Computed values

YIrB (#187) | r²SCAN | perceptual lightness L* 71 | redness (a*) -3 | colour coordinate b* 2 | CIE 1976 a,b chroma 4
HfNb₂Mo (#123) | r²SCAN | ρ × λ (worst axis) 9.33 ×10⁻¹⁶ Ω m²
Mg₂Pt₂Sn (#71) | r²SCAN | E_f -0.7 eV/atom
CeTi₂O₆ (#15) | r²SCAN | bulk modulus divided by modulus of rigidity 2.47 | speed of sound (longitudinal) 6.62 km s⁻¹ | transverse wave speed cT 3.39 km s⁻¹ | Debye sound velocity vD 3.80 km s⁻¹ | Debye temperature (ΘD) 497 K | theoretical minimum κL 1.4 W/m·K
Ni₆PtCu₅ (#71) | r²SCAN | atomic volume 11 Å³/atom
Rb₂DyTmSe₄ (#10) | HSE (remark: 4f levels left out) | calculated bandgap energy 2.7 eV
Cs₄NaHg₃F₁₂ (#229) | r²SCAN | calculated bandgap energy 0.0 eV
LaHfNbN₃ (#11) | r²SCAN | spectral reflectance R(λ) at 450 nm 37 % | spectral reflectance R(λ) at 550 nm 34 % | spectral reflectance R(λ) at 633 nm 36 % | spectral reflectance R(λ) at 650 nm 37 %
LiNp₄O₁₂ (#2) | r²SCAN+U | net magnetization 0.1 μB/atom
RbBe₄(BO₃)₃ (#62) | r²SCAN | me* along c 0.51 m₀ | me*[100] 0.60 m₀ | electron effective mass along [010] 0.65 m₀
CuGa₂GeO₆ (#1) | r²SCAN | elastic constant C11 377 GPa | elastic constant C12 182 GPa | elastic constant C13 133 GPa | elastic constant C22 320 GPa | elastic constant C23 114 GPa | elastic constant C33 335 GPa
Ba₆Cu₁₁F₃₄ (#2) | r²SCAN | slope of Eg versus pressure -43.0 meV/GPa | calculated volume deformation potential of the band gap aV 2.47 eV | calculated derivative of the smallest direct gap with respect to ln V 2.47 eV | d ln M/d ln V 0.07 | K 57.4 GPa
Sc₃ZrSn₂C₂ (#156) | r²SCAN | perceptual lightness L* 78 | redness (a*) -1 | colour coordinate b* 7 | CIE 1976 a,b chroma 7
PtC4O2N2H10Cl2 (P-1) | r²SCAN+rVV10 | elastic constant C44 12.9 GPa | elastic constant C55 7.2 GPa | elastic constant C66 10.5 GPa | elastic constant C14 -3.3 GPa | elastic constant C15 0.4 GPa | elastic constant C16 2.6 GPa
Sc₈Ni₂Ru (#12) | r²SCAN | elastic constant C44 30.0 GPa | elastic constant C55 26.0 GPa | elastic constant C66 25.4 GPa | elastic constant C15 0.4 GPa | elastic constant C25 1.8 GPa | elastic constant C35 -5.7 GPa
Mn₂ZrO₆ (#12) | r²SCAN+U | hole effective mass mh* at 21° to the [101] axis 3.1 m₀ | hole effective mass along the b axis 8.8 m₀ | hole effective mass mh* at 2° to the [101̄] axis 16 m₀
CuAgAu₆ (#123) | r²SCAN | perceptual lightness L* 83 | redness (a*) 11 | colour coordinate b* 17 | CIE 1976 a,b chroma 20
Pt₂ZnAl₂ (#164) | r²SCAN | imaginary part of the interband dielectric function at 0.5 eV 15 | imaginary part of the interband dielectric function at 0.75 eV 18 | imaginary part of the interband dielectric function at 1 eV 15 | imaginary part of the interband dielectric function at 1.25 eV 12 | imaginary part of the interband dielectric function at 1.5 eV 16 | imaginary part of the interband dielectric function at 2 eV 10
Sr4Ca4Co7FeO24 (Cm) | HSE | calculated energy gap for one spin direction 1.68 eV
Zr₂GaN (#194) | r²SCAN | λ_dip (reflectance) 630 nm | dip reflectance 52 %
La₂Nb₂O₅Se₂ (#139) | r²SCAN | degree of spin polarization of the current 43 %
C₈H₁₀N₂ (#14) | r²SCAN+rVV10 shifted to the HSE06 gap | long-wavelength index of refraction 1.65 | ε_inf 2.71 | refractive index at a wavelength of 589 nm 1.66 | long-wavelength refractive-index anisotropy 0.233 | birefringence value (Δn) at λ = 589 nm 0.247 | Abbe's number 59
LaZnAs₂ (#129) | r²SCAN | mean interband ε″ (800–2500 nm) 23
Pb₃Bi₂Se₂S₄ (#166) | r²SCAN shifted to the HSE06 gap+SOC | long-wavelength index of refraction 4.31 | ε_inf 18.6 | refractive index at a wavelength of 589 nm 4.69 | long-wavelength refractive-index anisotropy 0.239 | birefringence value (Δn) at λ = 589 nm 0.237 | E_onset (direct absorption, α = 1/μm) 0.57 eV
GdCoGa5 (P4/mmm) | r²SCAN | zz component of the Gd electric-field-gradient tensor in its principal axis system -0.64 ×10²¹ V/m² | EFG asymmetry parameter η at the Gd site 0.54 | magnitude of CQ(Gd) 19.6 MHz | highest pure quadrupole resonance frequency of gadolinium 10.3 MHz
KLiPb2Br6 (R3) | HSE | calculated direct band gap 3.74 eV | calculated band gap including spin-orbit coupling 2.64 eV | calculated minimum direct band gap with spin-orbit coupling 2.67 eV
ordered HgSe₀.₅S₀.₅ (#115) | r²SCAN+rVV10 | volume-normalized absorption cross section of a small nanosphere in water (400–700 nm) 11 μm²/μm³ | volume-normalized absorption cross section of a small nanosphere in water (700–1350 nm) 3.3 μm²/μm³
Ba₃Pa₂PuAs₆ (#12) | r²SCAN+rVV10 | abs(m_spin) on Pa (SOC) 0.15 Bohr magnetons | abs(m_spin) on Pu (SOC) 4.66 Bohr magnetons | spin contribution to the total magnetic moment with SOC 5.38 μB per formula unit
IrAu4Zn5 (P4/mmm) | r²SCAN | volume-normalized absorption cross section of a small nanosphere in water (400–700 nm) 20 μm²/μm³ | volume-normalized absorption cross section of a small nanosphere in water (700–1350 nm) 2.4 μm²/μm³
Ca₅Pt₂Ag₂ (#64) | r²SCAN | spectral reflectance R(λ) at 450 nm 46 % | spectral reflectance R(λ) at 550 nm 51 % | spectral reflectance R(λ) at 633 nm 56 % | spectral reflectance R(λ) at 650 nm 57 %
Bi₂OSe₂ (#72) | r²SCAN | ΔE_hull 102 meV atom⁻¹ | crystal binding energy relative to isolated atoms 3.13 eV/atom | density 8.12 g cm⁻³ | ΔEf with SOC -0.500 eV/atom
KSrBi (Pnma) | r²SCAN+rVV10 shifted to the HSE06 gap | calculated onset–gap separation (E_onset − E_gap) 0.15 eV | E_onset (direct absorption, α = 10/μm) 2.36 eV | linear absorption coefficient (direct transitions, 589 nm) 5.5 per μm | theoretical maximum power conversion efficiency of a 0.5 μm thick solar cell from direct absorption 28.7 %